DFT results

[r2SCAN on r2SCAN+rVV10 geometries] surface-hydroxylated (0001) α-Al₂O₃ (areal density of bridging OH = 15.3 nm⁻²), intact adsorbed Ta(NtBu)(NMe2)3, areal coverage of 0.73 per square nanometer: adsorption-induced vacuum level shift ΔE_vac (relative to the surface without adsorbate) = 0.22 eV
[r2SCAN] amorphous In-Ga-Zn-O (In:Ga:Zn = 2:1:2), O atom (bonded to 2 In, 1 Ga and 1 Zn at 2.00 to 2.43 Å), melt-quench model no. 6, without defects (remark: such values missed their lab check; a learned potential made the glass): ¹⁷O NMR quadrupolar coupling parameter C_Q = -3.58 MHz, electric-field-gradient (EFG) asymmetry η = 0.67